{"formula": "ZrCu3S4", "sg": "I-42m, No. 121", "xc": "vdW-DF3-opt2", "volume [Å³/atom]": 19.2}
{"formula": "Pt2AgZn", "sg": "Pmmm, No. 47", "xc": "MS0", "density of states within about 0.2 eV of the Fermi level [states/eV per atom]": 0.363, "mean Fermi velocity [10⁵ m/s]": 7.659}
{"formula": "Si4C3Ge", "sg": "I-42m, No. 121", "case": "under 7.5 GPa", "xc": "hybrid DFT (HSE06)", "calculated band gap [eV]": 0.72}
{"formula": "Cd6S3Se2Te", "sg": "C2/m", "xc": "PET-MAD-S 1.6 (machine-learned potential)", "volume [Å³/atom]": 22.4}
{"formula": "L10 VPt", "case": "biaxially strained by +4.5% in the (100) plane, cell otherwise fixed", "xc": "MEAM (force field)", "energy relative to the unstrained cell [meV/atom]": 99.02, "mean in-plane stress, positive in tension [GPa]": 21.57}
{"formula": "L12 CrPd3", "case": "-0.5% uniaxial deformation along [001]", "xc": "DFT (PBEsol)", "density of states within about 0.4 eV of the Fermi level [states/eV per atom]": 1.153, "highest zone-centre vibration of the computed cell [cm⁻¹]": 260.3, "largest spin moment on one atom [μB]": 3.017, "energy relative to the unstrained cell [meV/atom]": 0.136, "uniaxial stress, positive in tension [GPa]": -0.638}
{"formula": "SrLaIr4Ge4", "sg": "Cmmm, No. 65", "xc": "DFT (PBEsol)", "energy of formation [eV/atom]": -0.72}
{"formula": "YNbS4", "sg": "P2/c, No. 13", "xc": "sX-LDA", "calculated smallest direct gap [eV]": 1.431}
{"formula": "NbVN2", "sg": "Pmc21, No. 26", "xc": "DFT (r2SCAN)", "volume [Å³/atom]": 9.7}
{"formula": "calcium carbonate", "sg": "Imm2, No. 44", "xc": "hybrid DFT (HSE06)", "energy of formation [eV/atom]": -2.31, "measured": "CaCO3 (limestone (calcite), R-3c): formation enthalpy -1206.9 kJ/mol (298.15 K)"}
{"formula": "SrO4Br2", "sg": "Ccce, No. 68", "xc": "rVV10", "remark": "without LO-TO splitting", "top optical phonon [cm-1]": 685}
{"formula": "VSeTe", "sg": "P3m1, No. 156", "xc": "PBEsol+SOC", "net moment [μB/atom]": 0.33}